Relaxed structures from a DFT study of these cases:
- C on O's site with added H near the interface of amorphous SiO2 on amorphous InGaZnO4
- C on O's site near the interface of amorphous SiO2 on amorphous InGaZnO4

They can include metastable forms and reference structures, such as a clean host or a free molecule. Learned potentials proposed many of the starting structures, and made any amorphous part.

A periodic cell (CGa20HIn20O149Si35Zn20, charge +3), relaxed in HSE06:
246
Lattice="11 0 0 0 11 0 0 0 26.3236" pbc="T T T"
O 7.598 9.941 0.014
O 6.845 2.052 0.285
Zn 8.977 2.213 0.42
O 4.551 3.652 0.526
Ga 6.375 0.316 0.56
O 2.097 10.743 0.561
In 4.919 5.81 0.689
O 2.018 2.824 0.821
O 10.068 9.199 1.111
H 0.255 6.31 1.297
O 6.02 7.67 1.279
Ga 0.901 9.338 1.292
In 1.97 1.146 2.101
O 9.149 3.17 2.116
In 7.946 6.845 2.209
Zn 2.877 3.951 2.264
C 0.289 6.827 2.257
O 6.368 10.82 2.319
O 1.198 7.652 2.497
Zn 5.301 9.118 2.554
O 4.296 5.398 2.672
O 1.125 4.626 2.806
O 1.064 10.272 2.92
Ga 10.694 3.474 3.009
O 10.316 6.64 3.048
O 6.074 2.765 3.057
O 3.877 10.44 3.15
O 0.507 1.871 3.354
O 3.256 2.235 3.394
Zn 7.964 2.368 3.409
Ga 5.633 4.426 3.656
O 8.204 8.337 3.668
Zn 7.707 10.193 3.668
In 5.177 1.036 3.816
O 7.124 5.552 3.829
Zn 3.843 6.907 4.049
O 8.79 0.693 4.125
Ga 2.428 9.933 4.129
O 5.36 8.052 4.226
In 10.779 0.447 4.655
O 10.222 4.074 4.747
Zn 0.919 5.157 4.69
In 9.99 7.903 4.76
O 2.753 8.453 5.043
O 2.657 5.873 5.097
Zn 6.96 7.26 5.079
O 6.415 10.811 5.076
Ga 2.73 2.076 5.203
O 1.962 0.342 5.339
O 7.439 2.795 5.372
O 4.951 4.414 5.389
In 8.362 4.668 5.628
O 10.773 9.57 5.579
O 4.462 1.764 5.798
Zn 5.293 9.377 5.756
O 8.691 6.705 5.888
O 0.312 6.683 5.962
O 1.93 3.482 6.079
In 8.074 0.965 6.296
Ga 2.041 7.343 6.341
O 10.267 1.457 6.444
Ga 3.425 4.788 6.446
Ga 5.841 3.152 6.502
Zn 10.931 3.274 6.574
O 6.344 7.979 6.935
O 4.168 10.031 7.159
O 6.907 4.475 7.335
In 2.074 10.385 7.294
O 9.639 4.564 7.414
O 8.392 10.248 7.381
O 6.264 1.555 7.516
O 3.32 6.4 7.46
Ga 10.134 6.41 7.469
Zn 10.263 9.558 7.537
Ga 4.591 0.758 7.628
O 1.615 8.434 7.799
O 4.014 3.778 7.936
O 2.821 1.222 7.996
Zn 4.954 7.294 8.005
Ga 7.682 8.681 8.03
O 9.376 7.913 8.228
O 8.572 2.02 8.498
Zn 10.389 1.363 8.551
Ga 2.488 2.877 8.646
Ga 8.039 3.826 8.644
O 0.447 10.734 8.566
O 0.517 5.984 8.707
O 0.623 3.081 8.796
Ga 6.857 1.354 9.352
In 2.193 7.053 9.41
O 5.08 0.532 9.518
Ga 10.784 4.578 9.638
O 4.196 7.876 9.639
O 6.979 9.009 9.706
Zn 4.941 4.225 9.796
O 6.639 3.176 9.875
O 8.933 4.864 9.913
In 4.971 9.64 10.28
Zn 0.972 9.88 10.33
O 3.219 3.014 10.359
O 6.116 5.925 10.477
O 3.355 5.651 10.568
O 7.544 0.605 10.875
O 10.283 10.564 10.935
O 1.295 8.09 11.055
In 8.416 9.68 11.075
O 2.936 10.255 11.073
Ga 7.833 5.771 11.171
O 0.46 4.973 11.327
In 3.301 1.255 11.4
Ga 4.699 6.697 11.366
O 9.62 2.524 11.494
Zn 2.311 4.316 11.547
O 8.858 7.226 11.681
In 7.542 2.507 11.867
Ga 10.566 1.043 12.049
O 1.294 1.709 12.118
O 4.828 8.487 12.145
O 5.418 2.097 12.162
In 0.087 6.927 12.332
O 7.486 4.529 12.538
Zn 10.357 3.922 12.607
In 2.696 8.972 12.912
O 7.572 9.488 12.949
O 4.541 5.754 13.117
O 2.17 6.91 13.364
O 9.886 0.073 13.52
O 3.502 1.108 13.51
O 2.426 4.236 13.498
Zn 8.466 7.827 13.576
Si 5.082 1.499 13.652
O 10.124 5.567 13.659
O 10.339 8.404 13.655
Ga 5.771 9.185 13.687
O 5.902 0.102 13.831
Si 3.086 5.679 13.933
O 1.301 10.122 13.851
Zn 7.881 0.164 14.01
O 8.15 2.095 14.03
In 6.021 4.415 14.017
O 10.756 2.745 14.123
In 1.812 2.219 14.173
Si 10.77 9.865 14.209
O 6.654 7.745 14.507
O 4.064 9.196 14.61
O 5.339 2.658 14.704
Si 9.388 2.572 14.988
Si 9.734 5.475 15.231
O 9.024 4.057 15.543
O 3.399 5.731 15.512
O 8.671 6.684 15.54
O 6.363 5.378 15.709
Si 7.035 6.798 15.783
O 10.259 9.967 15.759
O 1.944 2.082 16.144
O 0.069 5.66 16.095
O 9.7 1.548 16.192
Si 4.003 9.73 16.169
O 5.318 10.639 16.364
O 7.829 10.843 16.444
O 2.7 10.578 16.548
Si 9.447 0.024 16.671
O 4.338 3.772 17.015
Si 3.582 5.181 17.036
Si 2.402 1.032 17.244
O 6.656 7.52 17.164
O 4.182 8.498 17.178
Si 6.466 0.246 17.292
O 6.251 1.839 17.44
Si 0.569 5.569 17.619
O 2.09 5.036 17.665
Si 4.902 2.6 17.956
O 4.472 6.143 17.994
Si 5.237 7.557 17.954
O 3.735 1.488 18.063
O 0.517 7.071 18.229
O 9.839 10.809 18.204
O 1.254 0.839 18.365
O 10.557 4.635 18.468
O 6.489 10.578 18.763
Si 10.829 0.752 19.079
O 10.055 2.155 19.206
O 5.285 3.24 19.396
O 5.671 8.148 19.408
O 2.509 8.261 19.533
Si 10.284 3.651 19.715
Si 1.094 7.484 19.662
Si 5.827 9.69 19.929
O 4.296 10.098 20.295
O 0.088 8.48 20.445
O 3.066 4.108 20.496
O 1.319 6.149 20.543
O 0.024 0.126 20.551
O 9.021 4.125 20.621
O 0.571 3.629 20.685
Si 4.656 3.974 20.666
Si 3.237 8.99 20.784
O 5.203 5.494 20.867
Si 1.695 4.683 21.074
Si 0.501 9.797 21.296
O 6.663 9.861 21.298
O 2.082 9.745 21.63
O 3.914 7.813 21.682
O 4.966 3.115 21.995
Si 4.912 6.594 22.005
Si 8.685 4.025 22.192
O 7.556 2.927 22.497
O 6.317 7.204 22.458
O 1.793 4.832 22.693
O 10.764 9.743 22.733
O 8.171 5.427 22.794
O 8.844 7.96 22.784
Si 6.639 10.414 22.826
O 5.998 0.886 22.918
Si 6.076 2.486 22.964
O 10.031 3.715 23.036
Si 7.696 6.887 23.182
O 8.231 10.528 23.248
O 4.252 5.792 23.284
Si 9.34 9.39 23.342
Si 2.769 5.442 23.793
O 5.894 9.474 23.879
O 2.134 6.947 24.214
O 5.736 3.002 24.465
Si 10.415 4.03 24.56
O 2.997 9.626 24.744
O 7.494 6.99 24.813
O 0.664 3.083 24.935
O 10.477 5.659 24.945
O 9.728 9.099 24.942
O 2.825 4.374 25.025
Zn 0.064 7.441 24.958
O 2.868 1.481 25.073
Si 2.754 8.095 25.236
Si 2.166 2.923 25.529
O 9.153 3.69 25.534
In 6.15 8.464 25.575
Si 3.207 10.981 25.665
O 4.12 7.452 25.848
Si 5.909 3.298 26.037
In 8.541 5.608 26.168
O 1.425 8.165 26.207
O 9.682 0.548 26.279
O 6.614 4.773 26.27
Si 9.267 10.031 26.29
O 4.715 10.844 26.26

A periodic cell (CGa20HIn20O149Si35Zn20, charge +2, net moment 1 μB), relaxed in HSE06:
246
Lattice="11 0 0 0 11 0 0 0 26.3236" pbc="T T T"
O 6.93 4.558 -0.002
Si 9.183 10.123 0.031
O 7.522 9.993 0.131
O 4.599 10.377 0.163
O 9.692 0.565 0.363
O 6.692 1.896 0.357
O 4.674 3.784 0.491
Zn 8.787 2.179 0.565
Zn 0.485 5.554 0.647
O 2.032 7.002 0.555
Ga 6.181 0.185 0.71
O 2.208 2.58 0.714
O 1.891 10.627 0.722
In 5.412 5.789 0.875
O 9.623 6.14 1.02
O 6.636 7.462 1.083
O 9.875 9.126 1.174
Ga 0.717 9.333 1.558
C 1.922 7.765 1.778
In 8.516 7.558 1.927
Zn 3.099 3.885 1.983
In 1.92 1.143 2.224
O 9.007 3.207 2.183
O 3.152 8.069 2.304
O 1.005 4.702 2.354
H 1.412 7.069 2.457
O 6.053 10.807 2.487
O 4.396 5.332 2.659
Zn 4.684 9.367 2.689
Ga 10.618 3.564 2.924
O 5.976 2.784 3.192
O 0.737 10.292 3.154
O 3.444 10.837 3.28
O 0.39 1.964 3.353
O 3.125 2.486 3.441
Zn 7.835 2.446 3.487
O 8.145 8.547 3.69
Ga 5.609 4.458 3.823
Zn 3.843 6.909 3.798
Zn 7.378 10.288 3.911
In 4.997 1.152 4.019
O 7.028 5.611 3.983
O 8.524 0.82 4.291
O 5.186 8.221 4.251
Ga 2.131 10.1 4.341
Zn 0.822 5.549 4.379
O 10.269 4.388 4.588
In 10.564 0.609 4.729
In 10.002 8.056 4.711
O 2.521 6.165 4.93
Zn 6.861 7.397 4.956
Ga 2.556 2.253 5.212
O 6.098 10.861 5.28
O 1.724 0.591 5.464
O 4.763 4.532 5.463
In 8.367 4.912 5.472
O 7.269 3.125 5.604
O 2.706 8.973 5.59
O 10.694 9.733 5.662
O 4.232 1.858 5.905
O 8.65 6.934 5.874
O 0.263 6.86 6.039
Zn 5.024 9.297 6
O 1.8 3.679 6.086
In 7.908 1.248 6.433
O 10.094 1.776 6.408
Ga 3.194 4.966 6.36
Zn 10.845 3.557 6.545
Ga 1.947 7.525 6.473
Ga 5.642 3.495 6.762
O 6.249 7.947 6.968
O 9.428 4.754 7.336
O 8.258 10.429 7.318
O 3.073 6.421 7.443
In 2.013 10.462 7.354
Ga 10.028 6.594 7.493
Zn 10.113 9.736 7.547
O 6.095 1.821 7.639
O 4.196 10.143 7.589
Ga 4.469 0.962 7.679
O 6.578 4.894 7.674
O 3.921 3.877 7.903
Ga 7.565 8.836 7.91
O 2.703 1.292 8.148
O 1.542 8.565 8.057
O 9.254 8.09 8.261
Zn 5.67 6.641 8.405
Zn 10.296 1.561 8.479
O 8.444 2.207 8.488
O 0.304 10.915 8.509
Ga 2.383 3.01 8.598
O 0.533 3.241 8.718
Ga 7.929 4.021 8.661
O 0.395 6.112 8.737
In 2.275 6.996 9.385
Ga 6.73 1.51 9.473
O 4.332 7.668 9.513
O 6.869 9.183 9.592
O 4.968 0.72 9.699
Ga 10.761 4.684 9.673
In 4.762 9.626 9.806
Zn 4.815 4.129 9.898
O 8.933 4.905 9.946
O 6.582 3.328 9.95
Zn 0.867 9.702 10.123
O 3.122 3.017 10.325
O 6.276 6.149 10.426
O 3.479 5.572 10.561
O 2.823 10.139 10.773
O 7.606 0.742 10.871
O 10.256 10.431 10.908
In 8.316 9.733 10.976
In 3.142 1.123 11.111
O 1.351 8.005 11.058
Ga 7.913 5.85 11.238
O 0.523 4.982 11.322
Ga 4.767 6.751 11.331
O 9.749 2.523 11.458
Zn 2.357 4.324 11.565
O 8.955 7.29 11.683
In 7.728 2.634 11.898
Ga 10.573 0.94 11.958
O 1.278 1.626 12.04
O 4.76 8.529 12.044
O 5.689 2.496 12.358
In 0.112 6.925 12.351
Zn 10.547 3.861 12.634
O 7.572 4.636 12.58
In 2.703 8.922 12.773
O 7.578 9.507 12.884
O 3.598 1.137 13.15
O 4.564 5.739 13.066
O 2.193 6.881 13.366
O 9.916 0.054 13.488
O 2.462 4.204 13.487
Si 5.121 1.553 13.578
Zn 8.505 7.895 13.562
Ga 5.76 9.207 13.554
O 5.93 0.148 13.694
O 10.231 5.514 13.651
O 10.4 8.393 13.7
O 1.359 10.136 13.743
Zn 7.901 0.188 13.939
In 5.953 4.256 13.919
Si 3.125 5.658 13.91
In 1.913 2.113 14.06
O 8.23 2.11 14.052
O 10.856 2.695 14.15
Si 10.84 9.872 14.177
O 6.638 7.745 14.396
O 4.087 9.208 14.521
O 5.136 2.572 14.798
Si 9.481 2.561 15.011
Si 9.769 5.476 15.203
O 8.656 6.66 15.409
O 3.445 5.688 15.487
O 9.122 4.044 15.564
O 6.37 5.313 15.552
Si 7.01 6.743 15.632
O 10.395 10.004 15.742
O 2.082 2.03 16.026
O 0.055 5.744 16.12
Si 4.068 9.689 16.09
O 9.755 1.542 16.229
O 5.411 10.566 16.276
O 7.917 10.789 16.428
O 2.77 10.537 16.49
Si 9.531 0.003 16.668
O 4.378 3.751 17.05
Si 3.608 5.146 17.015
O 6.666 7.437 17.042
O 4.22 8.46 17.107
Si 6.529 0.192 17.232
Si 2.484 1 17.165
O 6.32 1.787 17.355
O 2.107 5.012 17.619
Si 0.587 5.551 17.62
Si 4.979 2.54 17.905
Si 5.279 7.513 17.875
O 3.811 1.427 18.007
O 4.491 6.118 17.966
O 9.925 10.743 18.198
O 1.3 0.866 18.253
O 0.539 7.018 18.307
O 10.612 4.542 18.432
O 6.498 10.551 18.716
Si 10.935 0.682 19.06
O 10.1 2.053 19.247
O 5.757 8.096 19.317
O 5.412 3.117 19.362
O 2.594 8.11 19.614
Si 10.389 3.562 19.692
Si 1.148 7.388 19.74
Si 5.879 9.624 19.878
O 4.351 9.974 20.306
O 3.197 4.081 20.375
O 0.264 0.028 20.492
O 0.18 8.397 20.549
O 0.726 3.484 20.585
Si 4.774 3.892 20.602
O 9.185 4.104 20.65
O 1.343 6.025 20.574
O 5.367 5.392 20.81
Si 3.349 8.836 20.851
Si 1.815 4.56 21.017
O 6.729 9.789 21.237
Si 0.636 9.731 21.356
O 4.093 7.672 21.725
O 2.211 9.59 21.723
O 5.022 3.044 21.957
Si 5.06 6.413 22.019
Si 8.884 3.962 22.221
O 7.603 3.037 22.492
O 6.495 6.973 22.481
O 1.935 4.618 22.623
Si 6.764 10.401 22.744
O 6.104 0.87 22.838
O 8.928 8.055 22.784
O 10.872 9.827 22.767
Si 6.157 2.465 22.932
O 8.609 5.414 22.933
O 10.203 3.429 22.995
O 8.348 10.613 23.071
O 4.396 5.516 23.227
Si 7.929 6.862 23.159
Si 9.444 9.481 23.373
Si 2.948 5.032 23.777
O 6.07 9.453 23.839
O 5.83 2.943 24.456
O 2.389 6.388 24.512
Si 10.579 3.448 24.562
O 2.972 3.729 24.762
O 7.716 6.909 24.789
O 0.735 2.367 24.858
O 9.619 9.395 24.984
O 2.958 0.945 25.096
O 10.933 4.928 25.198
O 2.748 9.053 25.216
O 9.148 3.218 25.324
Si 2.257 2.412 25.409
Si 2.954 7.472 25.542
In 6.318 8.385 25.503
In 8.762 5.298 25.674
O 4.523 7.192 25.852
Si 3.077 10.522 25.893
Si 5.982 3.24 26.027

A periodic cell (CGa20HIn20O149Si35Zn20, charge +1), relaxed in HSE06:
246
Lattice="11 0 0 0 11 0 0 0 26.3236" pbc="T T T"
O 6.938 4.556 -0.001
Si 9.175 10.131 0.044
O 7.515 10.013 0.15
O 4.604 10.403 0.147
O 9.685 0.579 0.352
O 6.697 1.909 0.375
O 4.676 3.804 0.501
O 2.057 7.019 0.528
Zn 8.801 2.201 0.587
Zn 0.501 5.565 0.603
Ga 6.171 0.2 0.726
O 2.227 2.565 0.719
O 1.9 10.629 0.71
In 5.435 5.796 0.911
O 9.66 6.153 0.977
O 6.729 7.413 1.079
O 9.881 9.137 1.171
Ga 0.719 9.331 1.56
C 1.945 7.775 1.753
Zn 3.035 3.928 2.018
In 8.594 7.52 2.023
In 1.916 1.14 2.235
O 9.036 3.242 2.195
O 1.027 4.702 2.292
O 3.17 8.068 2.291
H 1.421 7.082 2.421
O 6.009 10.832 2.499
O 4.379 5.349 2.672
Zn 4.662 9.382 2.747
Ga 10.652 3.6 2.95
O 0.738 10.341 3.122
O 5.964 2.813 3.205
O 3.415 10.84 3.329
O 0.401 1.991 3.378
O 3.107 2.503 3.461
Zn 7.828 2.512 3.482
O 8.061 8.585 3.709
Ga 5.598 4.487 3.839
Zn 3.783 6.907 3.831
Zn 7.365 10.323 3.916
In 4.979 1.179 4.027
O 7.021 5.638 3.974
Zn 0.634 5.879 4.21
O 8.491 0.873 4.276
O 5.126 8.219 4.292
Ga 2.075 10.101 4.367
O 10.298 4.428 4.608
In 10.053 7.993 4.587
In 10.526 0.624 4.717
O 2.424 6.136 4.908
Zn 6.87 7.445 4.951
Ga 2.526 2.248 5.223
O 6.083 10.895 5.29
O 1.683 0.598 5.483
O 4.734 4.563 5.468
In 8.378 4.971 5.47
O 7.253 3.193 5.616
O 2.636 8.987 5.636
O 10.632 9.729 5.589
O 4.201 1.855 5.912
O 8.646 6.979 5.896
Zn 5.023 9.314 6.004
O 0.236 6.908 6.174
O 1.823 3.604 6.251
Ga 3.133 4.994 6.315
In 7.878 1.292 6.414
O 10.063 1.825 6.378
Zn 10.828 3.617 6.491
Ga 1.896 7.549 6.543
Ga 5.623 3.555 6.786
O 6.234 7.969 6.977
O 8.218 10.478 7.322
O 9.409 4.783 7.364
O 3.034 6.415 7.447
In 2.008 10.483 7.364
Ga 9.992 6.641 7.541
Zn 10.07 9.763 7.458
O 6.084 1.862 7.631
O 4.198 10.159 7.586
Ga 4.471 0.982 7.671
O 6.571 4.933 7.705
O 3.949 3.9 7.912
Ga 7.55 8.869 7.897
O 2.71 1.287 8.192
O 1.58 8.606 8.166
O 9.233 8.15 8.308
Zn 10.294 1.592 8.426
Zn 5.69 6.655 8.419
O 8.434 2.222 8.485
Ga 2.362 3.035 8.514
O 0.263 10.928 8.451
O 0.515 3.248 8.733
Ga 7.937 4.041 8.655
O 0.359 6.156 8.821
In 2.283 6.966 9.417
Ga 6.743 1.519 9.459
O 4.339 7.655 9.517
O 6.846 9.196 9.582
O 4.986 0.726 9.691
Ga 10.76 4.679 9.691
In 4.744 9.627 9.772
Zn 4.795 4.107 9.859
O 6.581 3.336 9.955
O 8.933 4.877 9.981
Zn 0.862 9.639 10.038
O 3.092 3.023 10.282
O 6.305 6.179 10.449
O 3.496 5.563 10.582
O 2.824 10.135 10.745
O 7.627 0.747 10.863
In 8.328 9.728 10.924
O 10.28 10.392 10.886
In 3.127 1.125 11.047
O 1.375 7.996 11.096
O 0.534 4.961 11.344
Ga 7.927 5.846 11.256
Ga 4.782 6.744 11.338
O 9.764 2.505 11.466
Zn 2.367 4.298 11.561
O 8.986 7.272 11.694
Ga 10.586 0.909 11.92
In 7.744 2.656 11.867
O 1.28 1.608 12.032
O 4.752 8.515 12.052
O 5.717 2.498 12.368
In 0.124 6.901 12.361
Zn 10.575 3.829 12.646
O 7.582 4.635 12.6
In 2.696 8.912 12.747
O 7.575 9.494 12.835
O 3.611 1.129 13.098
O 4.573 5.728 13.08
O 2.197 6.864 13.387
O 9.929 0.035 13.464
O 2.476 4.181 13.487
Zn 8.517 7.906 13.547
Ga 5.762 9.198 13.54
Si 5.123 1.54 13.561
O 5.935 0.136 13.688
O 10.241 5.487 13.661
O 10.413 8.378 13.711
Zn 7.913 0.192 13.834
O 1.373 10.129 13.754
In 5.953 4.234 13.916
Si 3.131 5.639 13.912
In 1.928 2.077 14.042
O 8.242 2.096 14.044
O 10.872 2.675 14.172
Si 10.85 9.863 14.171
O 6.668 7.759 14.403
O 4.095 9.196 14.518
O 5.115 2.55 14.792
Si 9.487 2.54 15.013
Si 9.773 5.451 15.206
O 8.668 6.639 15.42
O 6.368 5.312 15.541
O 3.446 5.664 15.494
O 9.123 4.021 15.571
Si 7.024 6.735 15.627
O 10.399 10 15.734
O 2.098 1.998 16.012
O 0.06 5.713 16.128
Si 4.078 9.669 16.084
O 9.745 1.525 16.239
O 5.414 10.553 16.281
O 2.776 10.507 16.497
O 7.923 10.754 16.467
Si 9.531 10.983 16.671
Si 3.616 5.13 17.019
O 6.679 7.418 17.044
O 4.389 3.736 17.06
O 4.232 8.438 17.103
Si 6.533 0.174 17.238
Si 2.496 0.975 17.157
O 6.33 1.773 17.353
O 2.117 4.998 17.632
Si 0.592 5.523 17.626
Si 4.987 2.518 17.905
Si 5.291 7.496 17.873
O 3.821 1.404 18.002
O 4.5 6.102 17.971
O 9.951 10.712 18.196
O 1.317 0.852 18.253
O 0.527 6.991 18.314
O 10.627 4.506 18.439
O 6.481 10.548 18.73
Si 10.955 0.65 19.058
O 10.119 2.018 19.253
O 5.762 8.084 19.317
O 5.414 3.081 19.37
O 2.583 8.089 19.611
Si 10.399 3.528 19.698
Si 1.141 7.362 19.744
Si 5.871 9.61 19.884
O 4.339 9.948 20.306
O 3.197 4.051 20.374
O 0.288 10.994 20.489
O 0.728 3.461 20.604
Si 4.774 3.858 20.608
O 9.178 4.057 20.638
O 1.345 5.999 20.572
O 0.176 8.367 20.563
O 5.371 5.358 20.803
Si 3.346 8.803 20.851
Si 1.821 4.538 21.025
O 6.715 9.781 21.243
Si 0.64 9.701 21.368
O 4.092 7.635 21.712
O 2.213 9.549 21.735
O 5.016 3.014 21.965
Si 5.074 6.387 22.009
Si 8.879 3.944 22.213
O 6.509 6.965 22.436
O 7.591 3.032 22.5
O 1.957 4.613 22.627
O 8.931 8.058 22.771
O 10.879 9.814 22.777
Si 6.774 10.389 22.752
O 6.104 0.853 22.861
O 8.622 5.416 22.876
Si 6.152 2.451 22.951
O 10.194 3.407 22.989
O 8.364 10.621 23.036
Si 7.936 6.854 23.131
O 4.425 5.492 23.223
Si 9.441 9.481 23.373
Si 2.971 5.028 23.783
O 6.121 9.422 23.851
O 5.824 2.933 24.47
O 2.435 6.401 24.497
Si 10.585 3.456 24.555
O 2.98 3.731 24.77
O 7.717 6.884 24.753
O 0.741 2.376 24.858
O 9.585 9.402 24.984
O 2.955 0.948 25.075
O 10.948 4.944 25.149
O 2.779 9.062 25.194
O 9.162 3.231 25.332
Si 2.262 2.411 25.416
Si 2.994 7.486 25.533
In 6.374 8.373 25.537
In 8.763 5.306 25.682
O 4.559 7.206 25.866
Si 3.085 10.531 25.885
Si 5.98 3.248 26.043

A periodic cell (CGa20HIn20O149Si35Zn20, charge +1), relaxed in HSE06:
246
Lattice="11 0 0 0 11 0 0 0 26.3236" pbc="T T T"
O 4.72 10.276 0.015
O 7.464 9.781 0.113
Si 9.116 9.8 0.247
O 6.802 1.762 0.324
O 1.674 7.448 0.374
O 4.664 3.5 0.462
Zn 8.927 1.938 0.565
In 5.113 5.577 0.629
Zn 0.37 5.888 0.615
Ga 6.246 0.074 0.696
O 9.622 0.212 0.716
O 2.122 2.656 0.839
O 2.121 10.48 0.795
O 6.252 7.274 1.092
O 9.347 5.903 1.168
O 9.417 8.661 1.437
Ga 1.347 8.961 1.718
H 10.638 7.172 2.034
O 9.05 3.124 2.106
Zn 2.756 4.023 2.222
In 7.948 7.026 2.185
C 10.569 8.241 2.208
In 1.968 1.133 2.271
O 0.925 4.922 2.338
O 6.095 10.796 2.477
O 4.255 5.364 2.571
Zn 4.724 9.412 2.848
Ga 10.598 3.665 2.855
O 2.789 8.54 2.854
O 0.895 10.506 3.149
O 6.015 2.869 3.157
O 3.59 0.005 3.348
O 0.475 2.156 3.377
Zn 7.863 2.455 3.422
O 3.14 2.607 3.521
Ga 5.549 4.549 3.7
Zn 3.696 6.995 3.68
O 7.934 8.484 3.701
O 7.053 5.68 3.787
Zn 7.434 10.313 3.872
In 5.082 1.261 4.05
Ga 2.294 9.994 4.219
O 8.568 0.849 4.261
O 5.122 8.176 4.337
Zn 0.782 5.651 4.383
In 9.987 8.246 4.425
O 10.248 4.48 4.533
In 10.677 0.676 4.637
O 2.522 6.121 4.904
Zn 6.849 7.48 5.069
Ga 2.584 2.264 5.253
O 6.151 10.898 5.275
O 4.85 4.651 5.41
In 8.351 4.953 5.426
O 1.792 0.612 5.47
O 7.296 3.17 5.561
O 10.526 9.823 5.587
O 8.73 6.96 5.725
O 2.713 9.075 5.705
O 4.309 1.97 5.941
O 0.274 7.039 5.88
Zn 5.025 9.349 6.012
O 1.872 3.666 6.247
O 10.13 1.828 6.349
Ga 3.253 5.032 6.314
In 7.968 1.282 6.377
Zn 10.859 3.608 6.494
Ga 1.937 7.596 6.487
Ga 5.664 3.527 6.707
O 6.297 7.998 6.994
O 9.464 4.827 7.272
Ga 10.039 6.685 7.329
In 2.054 10.527 7.313
O 3.067 6.472 7.414
Zn 10.102 9.826 7.473
O 8.234 10.56 7.468
O 6.167 1.866 7.621
O 6.63 4.946 7.616
O 4.264 10.199 7.613
Ga 4.534 1.018 7.707
O 4.008 3.958 7.879
Ga 7.589 8.914 7.94
O 1.562 8.636 8.101
O 2.759 1.339 8.168
O 9.276 8.145 8.172
Zn 10.345 1.629 8.424
Zn 5.727 6.673 8.42
O 8.505 2.285 8.467
Ga 2.398 3.091 8.467
O 0.323 10.972 8.452
Ga 7.959 4.077 8.622
O 0.41 6.189 8.622
O 0.547 3.303 8.702
Ga 6.819 1.549 9.424
In 2.297 7.029 9.366
O 4.361 7.703 9.499
Ga 10.778 4.782 9.589
O 6.888 9.168 9.632
O 5.032 0.771 9.695
In 4.784 9.67 9.787
O 6.62 3.37 9.927
Zn 4.829 4.141 9.851
O 8.954 4.967 9.908
Zn 0.888 9.703 10.021
O 3.118 3.074 10.246
O 6.291 6.174 10.417
O 3.487 5.613 10.545
O 2.846 10.18 10.739
O 7.655 0.779 10.852
O 10.298 10.436 10.879
In 3.136 1.178 11.025
In 8.351 9.769 10.969
O 1.374 8.038 11.052
Ga 7.935 5.881 11.216
O 0.522 5.042 11.267
Ga 4.775 6.782 11.31
O 9.772 2.553 11.456
Zn 2.35 4.346 11.511
O 8.976 7.315 11.683
Ga 10.595 0.958 11.913
In 7.754 2.683 11.863
O 1.29 1.662 12.013
O 4.762 8.55 12.042
In 0.13 6.953 12.339
O 5.725 2.531 12.351
Zn 10.599 3.885 12.608
O 7.595 4.675 12.567
In 2.702 8.959 12.731
O 7.582 9.533 12.871
O 3.609 1.169 13.079
O 4.564 5.754 13.052
O 2.449 4.219 13.443
O 2.199 6.905 13.361
O 9.928 0.079 13.451
Si 5.12 1.578 13.545
Ga 5.757 9.232 13.547
Zn 8.514 7.924 13.553
O 5.927 0.173 13.69
O 10.287 5.528 13.661
O 10.413 8.421 13.69
O 1.373 10.171 13.735
Zn 7.906 0.226 13.878
In 5.953 4.271 13.882
Si 3.12 5.667 13.885
In 1.931 2.112 14.04
O 8.241 2.133 14.034
O 10.874 2.713 14.146
Si 10.849 9.905 14.155
O 6.643 7.775 14.392
O 4.082 9.234 14.512
O 5.099 2.596 14.767
Si 9.494 2.576 14.994
Si 9.782 5.488 15.198
O 8.658 6.67 15.38
O 9.129 4.057 15.549
O 6.37 5.323 15.52
O 3.428 5.664 15.469
Si 7.011 6.753 15.611
O 10.398 10.039 15.719
O 2.053 1.985 16.019
Si 4.063 9.68 16.089
O 9.742 1.559 16.223
O 0.026 5.757 16.173
O 5.413 10.54 16.294
O 2.767 10.516 16.522
O 7.921 10.78 16.455
Si 9.531 0.018 16.663
O 4.376 3.737 17.038
Si 3.597 5.127 16.998
O 6.662 7.421 17.033
O 4.208 8.429 17.083
Si 2.468 0.983 17.181
Si 6.53 0.17 17.25
O 6.31 1.766 17.348
O 2.099 4.98 17.612
Si 0.579 5.52 17.659
Si 4.977 2.529 17.899
Si 5.27 7.495 17.861
O 3.799 1.426 18.011
O 4.479 6.1 17.951
O 9.938 10.735 18.188
O 1.304 0.853 18.302
O 0.552 6.972 18.38
O 10.613 4.498 18.473
O 6.493 10.538 18.741
Si 10.932 0.639 19.1
O 10.094 2.01 19.31
O 5.438 3.112 19.344
O 5.743 8.076 19.303
Si 10.381 3.526 19.74
O 2.601 8.12 19.653
Si 1.19 7.336 19.803
Si 5.91 9.584 19.905
O 3.199 3.918 20.391
O 4.396 9.953 20.381
O 0.216 10.929 20.521
O 0.72 3.441 20.622
Si 4.785 3.824 20.615
O 1.461 5.962 20.597
O 9.197 4.085 20.717
O 0.202 8.294 20.653
O 5.286 5.353 20.837
Si 3.357 8.835 20.901
Si 1.851 4.473 21.044
O 6.818 9.69 21.235
Si 0.613 9.661 21.432
O 4.093 7.655 21.755
O 2.204 9.588 21.758
O 5.102 2.964 21.943
Si 5.043 6.385 22.051
Si 8.896 3.896 22.29
O 6.514 6.897 22.448
O 7.672 2.885 22.514
O 1.977 4.509 22.646
O 6.148 0.735 22.789
Si 6.786 10.251 22.773
Si 6.208 2.327 22.916
O 10.854 9.734 22.852
O 8.967 7.907 22.955
O 10.239 3.424 23.056
O 8.522 5.298 23.06
O 4.372 5.529 23.287
Si 7.873 6.774 23.266
O 8.339 10.431 23.253
Si 9.475 9.333 23.556
Si 2.889 5.103 23.808
O 6.01 9.292 23.789
O 5.842 2.761 24.434
O 2.227 6.49 24.36
Si 10.602 3.45 24.631
O 0.804 2.419 24.916
O 2.923 3.906 24.923
O 7.561 6.822 24.869
O 2.795 9.176 24.997
O 3.029 1.053 25.247
O 9.715 9.23 25.171
O 10.833 4.96 25.258
O 9.203 3.078 25.385
Si 2.709 7.595 25.441
Si 2.3 2.515 25.545
In 6.09 8.317 25.546
In 8.666 5.17 25.718
O 4.246 7.146 25.819
Si 3.165 10.529 25.853
Si 6.004 3.056 26.008
O 6.829 4.452 26.254
